When SiH2(NHtBu)2 adsorbed on bare Si0.5Ge0.5(100), with buckled dimers (p(2×2)) (coverage 0.41 per nm², reacted: split into SiC4H12N (on Ge and Si) and C4H10N (on Si), 1 Si-N bond opened) is calculated with r2SCAN+rVV10 (remark: this method missed its lab check; one random arrangement of the alloy; other products may be lower), the reactive adsorption energy from the gas (negative if exothermic) is -2.77 eV.
When aniline adsorbed on α-cristobalite SiO2(101) with 4.9 OCH3 per nm² (coverage 0.61 per nm², reacted: split into C7H9N (with CH3 from the surface, unbound) and H (on O), 1 N-H bond opened) is calculated with r2SCAN+rVV10 (remark: not checked against measurements; other products may be lower), the reactive adsorption energy from the gas (negative if exothermic) is -1.03 eV.
When O2 adsorbed on Ge(111)-(1×1)-H with monolayer H termination of the top Ge atoms (coverage 0.80 per nm², reacted: O2H (with H from the surface, on Ge)) is calculated with ωB97M-V//r2SCAN+rVV10 (remark: not checked against measurements; other products may be lower), the reactive adsorption energy from the gas (negative if exothermic) is -1.73 eV.
We ran r2SCAN+rVV10 on InMe3 adsorbed on GaN(10-10), with one F on each top Ga and one H on each top N (coverage 1.01 per nm², reacted: split into InC2H6F (with F from the surface, on F) and CH3 (on Ga), 1 In-C bond opened) (remark: not checked against measurements; other products may be lower) and found that its reactive adsorption energy from the gas (negative if exothermic) is -1.96 eV.